Computed values

Compound	Space group	Theory	Result
F24Lu4Na7Rb5	P21	r2SCAN, of the electrons alone, at long wavelengths	n 1.424; birefringence magnitude 0.005
LiMg2ScSn2	Fdd2	r²SCAN	density 3.65 g/cm3; decomposition energy (negative if stable) 72 meV/atom; E_coh per atom 2.97 eV per atom
monoclinic diarsenic tritelluride	-	optB86b-vdW	net spin moment 0.00 μB per atom
LiS2Y	R-3m	r²SCAN	ε∞ 5.30; minimum optical phonon frequency at q = 0 141 cm⁻¹; highest zone-centre phonon wavenumber with the longitudinal-optical (LO) correction 361 cm⁻¹; lowest polar phonon frequency 141 cm⁻¹; birefringence in the static limit 0.53
cerium(IV) germanate	I41/amd	r²SCAN	density 5.64 g/cm3; decomposition energy (negative if stable) 38 meV/atom; E_coh per atom 5.93 eV per atom
O2Tl3Y2	P4/mmm	r2SCAN+rVV10	ΔEf -1.94 eV per atom
YSbF6	Pm	HSE06	calculated smallest valence-to-conduction band separation at the same k-point 5.75 eV; calculated band gap including spin-orbit coupling 5.33 eV
HgInNb3Ti3	Pmm2	r²SCAN	net spin moment 0.00 μB per atom